1. tetragonal Cd₂HgMgTe₄ (space group I-42m, tetragonal): r2SCAN meta-GGA electron band mass 0.11 m₀